Crystal; Symmetry; System; Functional; Remark; Result; expt.
corundum-type In2S3; -; point defect As_In, substituted fraction x = 1/12; DD-PBE0; -; "calculated widest gap near the Fermi level 1.322 eV; calculated gap between filled and empty levels 1.322 eV"; undoped In2S3 (β, I41/amd): band gap 2.1 eV (indirect)
magnesium phosphide MgP2; Pna21; neutral point defect V_P (site 2 of 2), 48-site supercell; RS-DDH; -; "calculated widest gap near the Fermi level 1.048 eV; calculated gap between filled and empty levels 1.048 eV; net spin moment of the cell 1 μB; largest spin moment on one atom 0.197 μB"; -
thallium oxide Tl2O; R-3m; -; HSE06; -; "calculated widest gap near the Fermi level 0.993 eV; calculated gap between filled and empty levels 0.993 eV"; -
cadmium zinc telluride CdZn3Te4; R3m; neutral point defect Cd_Te (site 4 of 4), 32-site supercell; HSE06; -; calculated widest gap near the Fermi level 0.462 eV; -
potassium zinc oxide K2Zn3O4; C2/c; -; DD-PBE0; -; "calculated widest gap near the Fermi level 4.178 eV; calculated gap between filled and empty levels 4.178 eV"; -
cubic double perovskite UZnBa2O6; -; neutral point defect Zn_Ba, 30-site supercell; HSE06; -; "calculated widest gap near the Fermi level 3.430 eV; calculated gap between filled and empty levels 3.430 eV"; -
barium hafnium oxide Ba6HfO8; Fm-3m; neutral point defect V_O (6-fold site), 30-site supercell; HSE06; doubtful: the moment doesn't fit the electron count, so bands are partly filled on this k-mesh; "calculated widest gap near the Fermi level 1.876 eV; calculated gap between filled and empty levels 0.000 eV; net spin moment of the cell 1.5 μB; largest spin moment on one atom 0.036 μB"; -
MgCdSn4O6; Cm; neutral Sn vacancy (site 4 of 4), 36-atom cell; LDA; -; "calculated widest gap near the Fermi level 0.682 eV; calculated gap between filled and empty levels 0.557 eV"; -
α-InCuSe2; -; point defect S_Se, substituted fraction x = 1/16; HISS; -; "calculated widest gap near the Fermi level 1.214 eV; calculated gap between filled and empty levels 1.214 eV"; undoped InCuSe2 (I-42d): band gap 1.06 eV
Mn3O4; I41/a; -; HSE06; -; "calculated widest gap near the Fermi level 2.712 eV; calculated gap between filled and empty levels 2.712 eV; largest spin moment on one atom 4.488 μB"; Mn3O4 (hausmannite, I41/amd): ordered moment 3.25 μB (for Mn, 4.7 K, octahedral B' site)
Tl6SI4; P4/mnc; point defect In_Tl (site 1 of 2), substituted fraction x = 1/24; N12-SX; -; "calculated widest gap near the Fermi level 2.240 eV; calculated gap between filled and empty levels 2.240 eV"; undoped Tl6SI4 (P4/mnc): band gap 2.04 eV
Sc3GaAl2N6; P3m1; -; LDA; -; "calculated widest gap near the Fermi level 2.778 eV; calculated gap between filled and empty levels 2.778 eV"; -
Mg5SbZn3S9; P1; widely separated impurity pair; PBEsol; doubtful; calculated widest gap near the Fermi level 0.745 eV; -
CaMgVO4F; C2/c; Y substituting for Ca, 1 in 4; HSE06; -; "calculated widest gap near the Fermi level 2.868 eV; calculated gap between filled and empty levels 2.511 eV; net spin moment of the cell 1 μB; largest spin moment on one atom 0.769 μB"; -
antifluorite Mg2Ge; Fm-3m; point defect Ta_Mg, substituted fraction x = 1/32; PBEsol; doubtful: the moment doesn't fit the electron count, so bands are partly filled on this k-mesh; "calculated widest gap near the Fermi level 0.317 eV; calculated gap between filled and empty levels 0.000 eV"; undoped Mg2Ge (CaF2 type, Fm-3m): band gap 0.57 eV (indirect, optical)
SrCuInSe3; P21/m; -; r2SCAN; -; "calculated widest gap near the Fermi level 0.515 eV; calculated gap between filled and empty levels 0.515 eV"; -